Calculated properties

Formula  Symmetry  System  Method  Remark  Surface energy σ [J/m2]  experiment
C1 Ti1 W1  P3m1  (11$\bar{2}$0) slab, film 7.5 angstroms in thickness  LDA  doubtful: it includes the strain energy of another functional's geometry  3.87  -
Nb1 Si4 W1  P2$_{1}$/m  (010) slab, film 6.9 angstroms in thickness  PBE  doubtful: it includes the strain energy of another functional's geometry  2.14  -
Ge1 Li1  I4$_{1}$/amd  (001) slab, film 17.1 angstroms in thickness  PBEsol  -  0.51  -
C6 Ta5 V1  C2/m  (100) slab, film 13.2 angstroms in thickness  LDA  -  1.72  -
NbCoPb  F-43m  (110) surface, 6.3 Å film  PBEsol  -  2.06  -
rock-salt LiCl  Fm-3m  (110) surface, 14.6 Å film  PBE  -  0.30  -
WC-type niobium mononitride  P$\bar{6}$m2  (11$\bar{2}$0) slab, film 7.4 angstroms in thickness  PBE  -  2.85  -
Mo1 Ta1  Cmmm  (010) slab, film 9.3 angstroms in thickness  PBEsol  doubtful: it includes the strain energy of another functional's geometry  2.78  -
SnSiO4  C2221  (110) surface, 10.5 Å film  revPBE+D3(BJ)  doubtful: it includes the strain energy of another functional's geometry  0.58  -
t-hafnium dioxide  -  (100) slab, film 7.1 angstroms in thickness  PBE  -  1.15  -
H-phase Ti$_{2}$CS  -  (11$\bar{2}$0) slab, film 6.3 angstroms in thickness  r2SCAN  -  2.36  -
hafnium mononitride (HfN)  P6$_{3}$/mmc  (10$\bar{1}$0) slab, film 10.8 angstroms in thickness  SevenNet-0 (machine-learned potential)  -  1.94  -
Fe1 Ni1  C2/m  (100) slab, film 12.3 angstroms in thickness  CHGNet 0.3.0 (machine-learned potential)  -  1.10  -
magnesium phosphide (Mg$_{3}$P$_{2}$)  Pn$\bar{3}$m  (111) slab, film 3.5 angstroms in thickness  r2SCAN  -  0.60  -
cesium hexafluoroniobate (CsNbF$_{6}$)  R$\bar{3}$  (11$\bar{2}$0) slab, film 4.0 angstroms in thickness  PBEsol  -  0.08  -
Cu2 Ni1 Sn1  Cmcm  (001) slab, film 6.5 angstroms in thickness  r2SCAN  doubtful: it includes the strain energy of another functional's geometry  1.23  -
C1 Zn2  P4$_{2}$/mnm  (001) slab, film 4.9 angstroms in thickness  PET-MAD-S 1.6 (machine-learned potential)  -  1.70  -
calcium nitride chloride (Ca$_{2}$NCl)  R$\bar{3}$m  (11$\bar{2}$0) slab, film 7.2 angstroms in thickness  r²SCAN+D3(BJ)-ATM  -  1.17  -
orthorhombic barium chloride  Pnma  (010) slab, film 7.1 angstroms in thickness  PBE  -  0.25  -
Na3As-type sodium antimonide  -  (10$\bar{1}$0) slab, film 9.3 angstroms in thickness  PET-OMat-S (machine-learned potential)  -  0.55  -
O4 Ru1 Ti1  Cmmm  (010) slab, film 9.9 angstroms in thickness  PBEsol  -  0.75  -
GeSiCSn  R3m  (11-20) surface, 9.4 Å film  r2SCAN  -  1.26  -
rocksalt yttrium mononitride  Fm$\bar{3}$m  (001) slab, film 14.7 angstroms in thickness  PBEsol  doubtful: it includes the strain energy of another functional's geometry  1.15  -
hcp palladium  P6$_{3}$/mmc  (0001) slab, film 9.1 angstroms in thickness  MEAM (force field)  -  1.38  Pd (fcc, Fm-3m): mean surface energy 2.1 J/m²